First-principles data

Compound, Space group, Case, Functional, Remark, Calculated band gap [eV]
Cd2InVAs4, "I-4, no. 82", under biaxial strain of -0.75% in the (001) plane, TM, -, 0.0
BaNiGa2, "Cmcm, no. 63", shear strain of +2.25% between the [001] and [010] directions, hybrid DFT (HSE06), -, 0.0
W4Ta3ReSn4, "Amm2, no. 38", same cell size and shape as W4ReMo3Sn4, DFT (r2SCAN), -, 0.0
WGeO4, Pnna, -2% biaxial strain in the (001) plane, DFT (r2SCAN), -, 1.3
TaNb2Mo3, "P4/mmm, no. 123", -, N12, -, 0.0
ZnY2SnN4, I-42m, -, hybrid DFT (HSE06), -, 1.8
K2LiScBr6, "I4/m, no. 87", under biaxial strain of +0.75% in the (001) plane, hybrid DFT (HSE06), -, 4.5
SnGe3STeSe2, "Pm, no. 6", "ordered, space group Pm, 62% unlike pairs", DFT-PBEsol, -, 0.0
HfRu2Cu, P4/mmm, at 8 GPa, DFT (LDA), -, 0.0
C6H4N2O, P21/c, -, HSE06+D3, -, 3.5
Rb2AgF5, "P4/mmm, no. 123", uniaxial strain ε = -0.5% along [100], hybrid DFT (HSE06), doubtful, 0.4
B4NP2As, "P3m1, no. 156", under an applied pressure of 2.5 GPa, hybrid DFT (HSE06), -, 0.6
CO2, "Fm-3m, no. 225", -, hybrid DFT (HSE06), -, 0.0
CoSnF6, I4/m, spins alternating (101) planes, hybrid DFT (HSE06), "doubtful: the cells may differ in a second way, such as a distortion that only some of them made, so their differences needn't come from the stated change", 3.8
Ag2HgGeS4, "I-42m, no. 121", -, SCAN, -, 0.4
SrTiF6, "Fm-3m, no. 225", -, ωB97X, -, 12.5